Simulation summary

K3LaU2S6 (C2/m); r2SCAN+rVV10; me*[010] 0.25 m_0; electron effective mass at 2° from the a axis 0.28 m_0; electron effective mass at 2° from c* 0.74 m_0
SnPd8As2 (C2/m); r²SCAN; width of the hyperbolic frequency range 0.00 eV; ⟨ε2^inter⟩ (800–2500 nm) 33
FeIr2 (Cmcm); r²SCAN; Fe-site μ_spin magnitude (incl. SOC) 3.03 μ_B
Sc2CuSe4 (Fd-3m); r²SCAN; unscreened Drude plasma energy 2.65 eV; position of the lowest plasmon resonance 1.35 eV; width of the transparent window on the high-energy side of the plasmon 0.25 eV; absorptance averaged over the solar spectrum in the opaque limit 65 %; daylight transmission at 10 nm thickness 69 %; ⟨ε2^inter⟩ (800–2500 nm) 8.7